r2SCAN+rVV10 run on (111) face of silicon in which each topmost atom carries one CH3, F atom (in CF2; bonded to C; one of 2 alike) of reacted CF2 (turned into C2H3F2 (with CH3 from the slab, on Si)), coverage 0.87 per nm² (remark: other products may be lower) finished: bond distance R(F–C) = 1.39 Å, vertical distance above the highest heavy atom of the adsorbate-free surface = 0.4 Å
r2SCAN+rVV10 run on clean rutile-SnO2(110) slab, F atom (in C5HF6O2; bonded to C; one of 6 alike) of reacted hexafluoroacetylacetone (enol) (split into C5HF6O2 (on Sn) and H (on O)), coverage 0.78 per nm² (remark: other products may be lower) finished: bond distance R(F–C) = 1.35 Å, vertical distance above the highest heavy atom of the adsorbate-free surface = 3.3 Å
r2SCAN+rVV10 run on amorphous Al2O3 with a surface fluorine density of 7.2 nm⁻², F atom (bonded to C; one of 6 alike) of intact adsorbed hexafluoroacetylacetone (enol), coverage 0.90 per nm² (remark: one small patch, and a learned potential made the glass; the surface is metastable, as it has a lower form) finished: bond distance R(F–C) = 1.33 Å, vertical distance above the highest heavy atom of the adsorbate-free surface = 2.5 Å